Calculated properties

| Compound | Space group | System | Theory | Remark | Result |
|---|---|---|---|---|---|
| NaInSnO₄ | I-4, no. 82 | at the lattice parameters of NaInGeO₄ | r²SCAN | - | mean nearest-neighbor separation 1.995 Å; ⟨d⟩ from the Sn site to its 4 NNs 1.943 Å |
| Y₂RuZn₂ | I4/mmm, no. 139 | at the lattice parameters of Sc₂RuZn₂ | r²SCAN | - | mean nearest-neighbor separation 2.690 Å; ⟨d⟩ from the Y site to its 14 NNs 3.012 Å |
| AlN | P4₂/mnm, no. 136 | (110)-plane biaxial strain: +2%, cell clamped out of plane | r²SCAN | - | mean nearest-neighbor separation 1.891 Å; distance from nitrogen to the closest atom in its first coordination shell 1.885 Å; longest N–X distance (X = first-shell neighbor) 1.934 Å |
| Cu₃Sn₄ | C2/m, no. 12 | at the lattice parameters of Au₃Sn₄ | PBEsol | - | mean nearest-neighbor separation 2.747 Å; ⟨d⟩ from the Cu site to its 8 NNs 2.852 Å |
| KBa₂SbO₅ | Immm, no. 71 | at the lattice parameters of KBa₂BiO₅ | r²SCAN | - | mean nearest-neighbor separation 2.308 Å; ⟨d⟩ from the Sb site to its 6 NNs 2.053 Å |
| CsLiSe | P-6m2 | on the lattice of CsLiS | r²SCAN | - | mean nearest-neighbor separation 2.841 Å; ⟨d⟩ from the Se site to its 3 NNs 2.456 Å |
| Sc₄TiVNi₆ | C2/m, no. 12 | at the lattice parameters of Sc₄TiVPd₆ | r²SCAN | - | mean nearest-neighbor separation 2.563 Å; average Ni-site bond length (first coordination sphere) 2.944 Å |
| NiNb | P2₁/m, no. 11 | at the lattice parameters of NiHf | PBEsol | - | mean nearest-neighbor separation 2.568 Å; ⟨d⟩ from the Nb site to its 7 NNs 2.675 Å |
| Ag₂PbSiTe₄ | I-42m, no. 121 | at the lattice parameters of Ag₂CdSiTe₄ | r²SCAN | - | mean nearest-neighbor separation 2.624 Å; ⟨d⟩ from the Pb site to its 4 NNs 3.056 Å |
| Hf₂N₂Se | Immm, no. 71 | at the lattice parameters of Hf₂N₂S | PBEsol | - | mean nearest-neighbor separation 2.217 Å; ⟨d⟩ from the Se site to its 4 NNs 2.670 Å |
| L10 AuCu | P4/mmm | -2.4% uniaxial strain along [001], other dimensions held | r²SCAN | - | mean nearest-neighbor separation 2.679 Å; distance from copper to the closest atom in its first coordination shell 2.679 Å |
| Mn₂CoGe | F-43m, no. 216 | strained +1.5% in shear between [110] and [001] | r²SCAN | doubtful: the run may have ended in a false, metastable or unconverged electronic or spin state | mean nearest-neighbor separation 2.552 Å; distance from cobalt to the closest atom in its first coordination shell 2.545 Å; longest Co–X distance (X = first-shell neighbor) 2.610 Å |
| Na3BiS4 | I-42m | on the lattice of Ag3BiS4 | r²SCAN | - | mean nearest-neighbor separation 2.469 Å; ⟨d⟩ from the Na site to its 4 NNs 2.575 Å |
| NbAu₄ | I4/m, no. 87 | uniaxially strained by -2.4% along [001], zero transverse strain | r²SCAN | - | mean nearest-neighbor separation 2.847 Å; distance from gold to the closest atom in its first coordination shell 2.846 Å; longest Au–X distance (X = first-shell neighbor) 2.936 Å |
| GdTeSe₂O | P4/nmm, no. 129 | at the lattice parameters of LaTeSe₂O | PBEsol | - | mean nearest-neighbor separation 2.543 Å; ⟨d⟩ from the Gd site to its 4 NNs 2.320 Å |
| LuTaO₄ | P2/c, no. 13 | at the lattice parameters of GaTaO₄ | r²SCAN | - | mean nearest-neighbor separation 1.902 Å; ⟨d⟩ from the Lu site to its 6 NNs 2.165 Å |